At the HSE12 level, cubic MgLaGa4 in F-43m shows an average DOS within approximately ±0.4 eV of the Fermi level of 0.575 states/eV per atom. At the LDA level, Sc2AgMg in Cmcm (remark: doubtful: it includes the strain energy of another functional's geometry) shows a formation energy of -0.15 eV per atom. At the PBEsol level, trigonal Na2TiAlTe4 in P-3m1 (superlattice with 1/1 periodicity) shows a volume per atom of 26.1 Å³ per atom. According to r2SCAN, Ag2AlGaO4 in R-3m (2 + 2 superlattice) has a formation energy of -1.80 eV per atom. According to PBEsol, tetragonal CaIrPtSi2 in P4/nmm has a volume per atom of 16.8 Å³ per atom. According to MACE-MPA-0 (machine-learned potential), rock-salt indium(III) arsenide in Fm-3m has a longitudinal sound velocity v_l (polycrystalline) of 3.836 km s⁻¹, an aggregate shear-wave velocity V_S of 1.998 km s⁻¹ and a θ_D from elastic constants of 232.7 K. Experimentally, InAs (F-43m) has a longitudinal speed of sound of 4.2 km/s and a transverse speed of sound of 2.35 km/s. Experimentally, InAs (sphalerite, F-43m) has a Debye temperature of 249 K (0 K). At the rMS-RPBEl level, Sc4SbAsS2 in R-3m (1 + 1 superlattice) shows a calculated electronic band gap of 0.00 eV. According to PET-OMAD-S (machine-learned potential), tetragonal BaSrCd2Sb4 in P4/nmm (superlattice with 2/2 periodicity) has a formation energy of -0.60 eV per atom. According to SG4, Zr2Nb2AlGa in P4mm (1 + 1 superlattice) has an average DOS within approximately ±0.4 eV of the Fermi level of 0.835 states/eV per atom. According to r2SCAN, monoclinic YGaGe in P2/c (superlattice with 2/2 periodicity) has a formation energy of -0.67 eV per atom. According to PBEsol, monoclinic Al2Ga2Se3STe2 in Pm (superlattice with 2/2 periodicity) has a hole eff. mass (directional harmonic avg.) of 0.467 m_e. According to r2SCAN, BiInAsP in P3m1 (3 + 3 superlattice) has a calculated electronic band gap of 0.00 eV.